Simulation summary

* the reaction MoBr4* + H* → MoBr3* + HBr* on Si-terminated tetragonal MoSi2(112): optB88-vdW//rev-vdW-DF2 (remark: the same calculation in rev-vdW-DF2 missed its lab check; only an estimate, as no saddle converged; further bonds break past the saddle) barrier height from the separately adsorbed reactants 1.45 eV
* surface step CHC* + O* → C2* + OH* on the (111) face of copper: rev-vdW-DF2 (remark: this method missed its lab check) barrier height from the separately adsorbed reactants 0.89 eV
* surface step CH₃C(CH₂)CC(CH₂)CH₃* + O* → CH₃C(CH)CC(CH₂)CH₃* + OH* on the (101̄1) face of ruthenium: rev-vdW-DF2 (remark: this method missed its lab check) barrier height from the separately adsorbed reactants 1.16 eV
* surface step MoCl₄* + Si* → MoCl₃* + SiCl* on the (321) face of molybdenum: optB88-vdW//rev-vdW-DF2 (remark: the same calculation in rev-vdW-DF2 missed its lab check; close to its periodic image, so may depend on the cell's size; a reactant or product has no intact minimum) barrier height from the separately adsorbed reactants 1.43 eV
* surface reaction Ta(CH₃)₃Cl(ads) + AlH(CH₃)₂Cl(ads) → Ta(CH₃)₄Cl(ads) + AlH(CH₃)Cl(ads) on Al-terminated Al₃Ta(110): rev-vdW-DF2 (remark: this method missed its lab check; close to its periodic image, so may depend on the cell's size) barrier height from the separately adsorbed reactants 1.95 eV
* reaction Ni(tmeda)Cl2* + Si* → Ni(tmeda)Cl* + SiCl* on Ni-terminated δ-Ni2Si(100) (axes b < a < c), tmeda: tetramethylethylenediamine: RPBE//rev-vdW-DF2 (remark: the surface itself rearranges) barrier height from the separately adsorbed reactants 1.03 eV
* reaction Rh(MeCp)(chd)* + H* → Rh(chd)* + MeCpH* on Rh(111), MeCpH: 1-methylcyclopentadiene, chd: 1,3-cyclohexadiene: RPBE//rev-vdW-DF2 (remark: the saddle is only one stage's, and another may be higher; DFT didn't follow the whole path; the saddle is mainly another motion than the bond's breaking) barrier height from the separately adsorbed reactants 0.95 eV
* the reaction WHO2Cl* + H* → WO2Cl* + H2* on W(110): RPBE//rev-vdW-DF2 (remark: probably too high; only an estimate, as no saddle converged) barrier height from the separately adsorbed reactants 1.49 eV